- cubic gallium phosphide, point defect Ta_Ga, overall spin moment 0 μB when the defect charge is +2, 1 μB when it is +1: HSE06 generalized coordinate change ΔQ, charge states +2/+1 1.21 amu^½ Å, largest single-atom relaxation between charge states +2 and +1 0.04 Å